Calculations on GaAlAs2 [P41212] with r²SCAN+rVV10 yield an atomic volume of 23.8 Å³ per atom.
With r²SCAN+rVV10, we obtain for LiCuMgSiSe4 [I-4] a density ρ of 4.09 g/cm^3, an E$_{compound}$ − E$_{competing}$ phases of 22 meV atom⁻¹ and an atomisation energy per atom of 3.77 eV per atom.
With r²SCAN, we obtain for CrNiB$_{3}$ [Cmcm] a heat of formation of -0.31 eV per atom.
With r²SCAN+rVV10, we obtain for the (101) surface of Li3B13N13 [Pm] a surface energy γ of 0.39 J m⁻².
With HSE, we obtain for TlAlS$_{2}$ [C2/c] a calculated E$_{g}$ (direct) of 2.61 eV and a calculated E$_{gap}$ with SO coupling of 2.31 eV.
With r²SCAN, we obtain for Tb$_{5}$NiBi$_{2}$ [Pnma] an atomic volume of 27.7 Å³ per atom.
With a learned potential, on slabs that it relaxed and DFT didn't, we obtain for ZrCu$_{2}$Cd [Fm$\bar{3}$m] (face: (1 0 0)) an area-weighted surface energy of the Wulff shape (MLIP-relaxed slabs, no DFT relaxation) of 2.01 J m⁻², a fractional contribution of the dominant facet family to the Wulff surface area, using MLFF-relaxed rather than DFT-relaxed slabs of 38 %, a flatness of the Wulff construction from slabs optimized with a machine-learned interatomic potential and not with DFT of 1, an elongation of the Wulff construction from slabs optimized with a machine learning interatomic potential but not with DFT of 1, an ECS sphericity from MLFF-relaxed slabs without DFT relaxation of 0.98 and an area fraction of {100} facets in the Wulff shape (MLIP-relaxed slabs, no DFT relaxation) of 7 %.
Calculations on HgCdZn(SH)S$_{2}$Cl(11$\bar{2}$0) surface [P3m1] with r²SCAN+rVV10 yield a CBM depth below vacuum (semi-local functional) of 4.63 eV and a semilocal IP of 5.86 eV.